First-principles data

r²SCAN run on elemental rhodium in Fm3̄m, #225, suspended (111)-oriented film, 1.1 nm in thickness,, 5-atomic-layer slab, ordered H adsorption on the top side at a coverage of 8 × 10¹⁴ atoms/cm² (remark: magnetic here, unlike the bulk, perhaps spuriously) finished: adsorption height of H relative to the highest film atom = 0.95 Å, shortest H(ads)–Rh interatomic distance = 1.82 Å